Simulation summary

AgAl5S8 (space group No. 216), neutral S vacancy defect (Vac_S) (next to 4 Al), 28 atoms per supercell, pure elements as reference / PET-OMat-S (machine-learned potential) / energy of formation: 3.4 eV
Mg3STe2 (space group No. 12) / DFT (r2SCAN) / hole effective mass (harmonic mean over directions): 0.352 mₑ
K2Pd3Te4 (space group No. 70) / WC (remark: doubtful: it includes the strain energy of another functional's geometry) / formation enthalpy: -0.6 eV/atom
(11-20)-oriented MoSi3C4 surface (space group No. 156), t_film = 7.7 Å / DFT-PBEsol / DOS within ~0.2 eV of EF: 0.265 states/eV per atom
(110)-oriented Si2CGe surface (space group No. 31), t_film = 9.2 Å / rSCAN (remark: doubtful: it includes the strain energy of another functional's geometry) / surface energy per unit area: 1.6 J/m²
TlTaS3 (space group No. 62) / DFT-PBE / formation enthalpy: -0.8 eV/atom
Pb5SeTe4 (space group R-3m) / MACE-MPA-0 (machine-learned potential) / formation enthalpy: -0.5 eV/atom
Al5InP3As3 (space group No. 8) / hybrid DFT (HSE06) / calculated largest spacing between adjacent energy levels near the Fermi level: 1.944 eV / calculated energy separation between the highest filled and lowest empty states: 1.944 eV
zinc sulphide (ZnS) (space group No. 160), (11-20) slab, t_film = 9.6 Å / PBEsol+D3(BJ) (remark: doubtful: it includes the strain energy of another functional's geometry) / surface energy per unit area: 0.8 J/m²
1T-titanium diselenide (space group No. 164), freestanding sheet, 2-layer-thick film / PBE+D3(BJ) / DOS within ~0.2 eV of EF: 0.287 states/eV per atom
bismuth (Bi), (11-20)-oriented film, ca. 9 Å thick / DFT-PBEsol / work function φ: 4.1 eV
barium disulfide (BaS2) (space group No. 65), (100) slab, t_film = 10.8 Å / DFT-PBE / mean nearest-neighbour (NN) spacing: 2.474 Å / distance between the top and bottom atomic planes of the slab: 8.554 Å / closest atom–atom distance: 2.114 Å
Cd2ZnTe3 (space group I-4m2), neutral Te-on-Zn antisite, 30-atom cell / HSE06@PBE / calculated largest spacing between adjacent energy levels near the Fermi level: 1.720 eV / calculated energy separation between the highest filled and lowest empty states: 1.720 eV
Sc2In2GaN5 (space group No. 8), neutral In on the Sc site (In_Sc) (site 1 of 2), 30 atoms per supercell, pure elements as reference / DFT-PBEsol / energy of formation: 4.5 eV
(100)-oriented tetragonal cesium superoxide surface, t_film = 8.9 Å / DFT-PBE / DOS within ~0.2 eV of EF: 2.147 states/eV per atom
rocksalt cesium iodide / HSE06@PBE / calculated largest spacing between adjacent energy levels near the Fermi level: 4.934 eV / calculated energy separation between the highest filled and lowest empty states: 4.934 eV [expt.: CsI (phase not stated): band gap = 6.2 eV (Tl-activated, approximate)]